Computed values

a CaF2-type Ga$_{2}$Pt(110) slab was studied in DFT (r2SCAN), where its work function φ equals 4.65 eV.
a cubic Ru$_{3}$VC(310) slab (space group Pm$\bar{3}$m, No. 221) was studied in DFT (r2SCAN), where its work function φ equals 4.43 eV.
Experiment gives Ga (A11, Cmce) a work function of 4.16 eV (photoelectric). Within DFT (r2SCAN), an orthorhombic Ga(130) slab (space group Pnnm, No. 58) is found to have a work function φ of 4.25 eV.
Within DFT (r2SCAN), an orthorhombic Hf$_{3}$GeN(130) slab (space group Cmcm, No. 63) is found to have a work function φ of 3.90 eV.
Within DFT (r2SCAN), the (100) surface of tetragonal GeP (space group I4mm) is found to have a work function φ of 4.87 eV.
The (10-12) surface of YTaB4 (space group P6/mmm) was studied in DFT (r2SCAN), where its work function φ equals 3.70 eV.
Within r²SCAN+rVV10, a trigonal Ga$_{2}$Hg(11$\bar{2}$0) slab (space group P$\bar{3}$m1, No. 164) is found to have a work function φ of 4.28 eV.
Within DFT (r2SCAN), the (10-11) surface of Rh3Sn2Bi (space group P-62m) is found to have a work function φ of 4.57 eV.
The (012) surface of B2CN (space group Pmma) was studied in DFT (r2SCAN), where its work function φ equals 3.72 eV.
Within r²SCAN+rVV10, the (001) surface of YBiTe (space group P4/nmm) is found to have a work function φ of 5.39 eV.
a cubic FeCrV$_{2}$(110) slab (space group Fm$\bar{3}$m, No. 225) (spin-unpolarized) was studied in DFT (PBEsol), where its work function φ equals 4.83 eV.
Within DFT (r2SCAN), a tetragonal Cu$_{4}$Pt(231) slab (space group I4/m, No. 87) is found to have a work function φ of 4.77 eV.
Within DFT (r2SCAN), the (111) surface of Ni2NbAl (space group Fm-3m) (no spin) is found to have a work function φ of 4.58 eV.
an orthorhombic AlOsP(010) slab (space group Aea2, No. 41) was studied in r²SCAN+rVV10, where its work function φ equals 4.44 eV.
Within DFT (r2SCAN), the (001) surface of BiSc5Se4 (space group Immm) is found to have a work function φ of 3.96 eV.
Within DFT (r2SCAN), a tetragonal AlGa$_{2}$Nb(110) slab (space group I4/mmm, No. 139) is found to have a work function φ of 4.08 eV.
an orthorhombic Ba$_{3}$RbO$_{2}$(110) slab (space group Cmcm, No. 63) was studied in DFT (r2SCAN), where its work function φ equals 2.06 eV.
The (131) surface of CoNiB (space group Fmmm) was studied in DFT (r2SCAN), where its work function φ equals 5.13 eV.
Within r²SCAN+D4, a rhombohedral Bi$_{3}$Sb$_{4}$(02$\bar{2}$7) slab (space group R$\bar{3}$m, No. 166) is found to have a work function φ of 4.21 eV.
Within DFT (r2SCAN), a rhombohedral Hf$_{3}$O(11$\bar{2}$6) slab (space group R$\bar{3}$c, No. 167) is found to have a work function φ of 3.44 eV.
a L10 InMg(100) slab was studied in r²SCAN+rVV10, where its work function φ equals 3.96 eV.
Within DFT (r2SCAN), the (212) surface of Ta3Ru (space group P4/mmm) is found to have a work function φ of 3.96 eV.
Within DFT (r2SCAN), a hexagonal TaDyB$_{4}$(10$\bar{1}$3) slab (space group P6/mmm, No. 191) is found to have a work function φ of 3.19 eV.
Within DFT (r2SCAN), a trigonal Ta$_{3}$Sr$_{2}$NaO$_{9}$(01$\bar{1}$1) slab (space group P$\bar{3}$c1, No. 165) is found to have a work function φ of 2.76 eV.